First-principles data

compound, symmetry, system, functional, Cr solution enthalpy [eV], solution enthalpy ΔH_sol of Cr at the solid solubility limit [eV], ΔV_rel(Cr) [Å3]
Zr2GeN, P63/mmc, dilute Cr solute, GGA-PBEsol, 1.05, 1.18, -8.8
YZr2N3, I4/mmm, dilute Cr solute, r²SCAN, 0.41, 0.66, -10.3
Hf3InN, Cmcm, dilute Cr solute, r²SCAN, 0.53, 0.53, -4.5
ZrSi2, Cmcm, dilute Cr solute, r²SCAN, 0.95, 1.75, -5.9